clean Ge(111)-2x2, adatom model, reaction Ge2H6(g) → GeH3* + GeH3* (dissociative adsorption; GeH3 goes to the Ge adatom and GeH3 to the Ge rest atom) at an adatom and the nearest rest atom (bare Ge and bare Ge), surface supercell of 1.66 nm² by r2SCAN+rVV10 => Ge-Ge distance at the transition state (a bond that the reaction forms, shorter of two) 2.80 Å, Ge-Ge distance at the transition state (a bond that the reaction forms, longer of two) 2.86 Å, d(Ge–Ge) at the TS (bond cleaved) 2.70 Å, lower bound on the imaginary mode frequency at the first-order saddle point 191 cm-1